Computed values

r2SCAN gives Ca-doped m-Hf0.5Zr0.5O2 (P21/c), 3.12 cat% Ca, with 1.56% compensating O vacancies (lattice-matched to the polar phase's (111) plane under +2% biaxial strain, own minimum-energy orientation, cation disorder from a single Zr16Hf15CaO63 SQS) (remark: not checked against measurements) a shortest cell edge in the pseudocubic setting of 4.977 Å, a middle pseudocubic lattice parameter of 5.145 Å and a longest pseudocubic axis of 5.337 Å.
HSE06 gives a Si dangling bond back-bonded to three Si atoms near the Al2O3/Si(001) interface (0.9 Å into the Si from interface 1, the upper (001) face of Si against Al2O3, total charge +1, reaction: Si-H + H in a bond of the channel → bare Si + H2) (remark: one path at one site in one model; an end point may not be fully relaxed; more than one step, with one saddle converged; the path dips below its start; this method missed its lab check) a forward activation energy of 0.40 eV.
r2SCAN+rVV10 gives a surface Ir atom (bonded to H and 9 Ir; 0.1 Å above the adsorbate-free surface's top heavy atom) beside the adsorbed product of the step NH3 → NH2* + H* (NH3 dissociates at a bond to H) on pristine Ir(111) (adsorbate coverage of 0.98 per nm²) (remark: the product may have lower forms) a length of the Ir–H bond of 1.59 Å, a minimum Ir–Ir bond length of 2.71 Å and a maximum bond distance r_max(Ir–Ir) of 2.74 Å.
transition-state theory on HSE06-D3(BJ)//r2SCAN+rVV10 predicts that the reaction [C4H12NSi]* + Ru(chd)(CO)3 → [C4H12NSi]Ru(chd)(CO)2* + CO (Ru(chd)(CO)3 = tricarbonyl(1,3-cyclohexadiene)ruthenium) at a full inhibitor layer of bis(dimethylamino)dimethylsilane (bound by SiMe2(NMe2)2 + H* → SiC4H12N* + C2H7N; 0.7 per nm²) on methylated amorphous SiO2 with 2.8 Si-CH3/nm² and 1.4 OH/nm² (model of SiOCH) (A = 1.45 nm², P = 10 Pa) (remark: not checked against measurements; an unconfirmed saddle; one patch of a glass that a learned potential made; the slab may have a lower form; with estimated vibrations) has an Arrhenius activation energy referenced to the adsorbed state at 250 °C of 1.94 eV, a log10 of the rate constant from the adsorbed state in s⁻¹ at 250 °C of -6.0, a log10 of the rate constant of the reverse reaction in s⁻¹ at 250 °C of 6.2 and a log10 of the reaction probability per surface collision at 250 °C of -18.4.
LDA predicts that SrO (rock salt) (stress-free, space group Fm-3m, pseudocubic axes a ≤ b ≤ c) (remark: this method missed its lab check) has a lattice parameter a of 5.069 Å, a b-axis lattice constant of 5.069 Å, a lattice constant c of 5.069 Å and a V per formula unit of 32.57 Å³.
HSE06 (relaxed in HSE06) + transition-state theory with r2SCAN prefactors predicts that an O vacancy in amorphous In-Ga-Zn oxide (In:Ga:Zn = 1:2:1) (171-atom sample no. 6) (remark: a learned potential made the glass; not checked against measurements) has a log₁₀(D / cm² s⁻¹) in charge state +2 at 100 °C of -19.1, a log₁₀(D / cm² s⁻¹) in charge state +2 at 200 °C of -15.4, a log₁₀(D / cm² s⁻¹) in charge state +2 at 300 °C of -12.9 and a log₁₀(D / cm² s⁻¹) in charge state +2 at 400 °C of -11.2.
transition-state theory on rev-vdW-DF2//r2SCAN+rVV10 gives the reaction HfCp(NMe2)3 → Hf(NMe2)3* + C5H5* (HfCp(NMe2)3 = (cyclopentadienyl)tris(dimethylamido)hafnium) on (0001) surface of ruthenium with all fcc hollow sites occupied by hydrogen atoms (A = 1.01 nm², P = 10 Pa) (remark: this method missed its lab check on sticking probabilities; a lower, reacted state exists; another reaction may be faster; crowded by its periodic images; the product can fall back, so it assumes a further step that takes 1 s; with estimated vibrations) a log10 of the net rate per site in s⁻¹ at 150 °C, ignoring competing reactions of -17.0, a log10 of the net rate per site in s⁻¹ at 250 °C, ignoring competing reactions of -16.8, a log10 of the net rate per site in s⁻¹ at 350 °C, ignoring competing reactions of -16.6 and a log10 of the net rate per site in s⁻¹ at 450 °C, ignoring competing reactions of -16.4.
r2SCAN+rVV10 predicts that one Ni atom on free-standing monolayer h-BN with a six-atom hole (one ring) whose 6 rim atoms each carry one H (where it lands) (remark: the atom pulls one of the sheet's from its place) has a Ni Bader charge of 0.12 e, a Ni magnetic moment (Hirshfeld) of 0.00 μB, a M_tot of 0 μB, a minimum Ni–H separation of 1.43 Å, a minimum Ni–B separation of 1.91 Å and a minimum Ni–N separation of 2.04 Å.